Calculated properties

## SiO2 on Si(001) under 1.5% biaxial compression, Si atom (bonded to 1 H at 1.60 Å and 3 Si at 2.32 to 2.33 Å; bonded to the added H; 8.7 Å into the Si from the other interface) at interstitial H (charge +1; 8.1 Å into the Si from the interface) in a stack
HSE06 ΔSCF results
remark: atoms' shifts narrowly missed their lab check; one small model of the interface; the frozen core made Si's shifts 12% too large in test molecules
Si 2p chemical shift relative to the same atom in the absence of the defect: 1.13 eV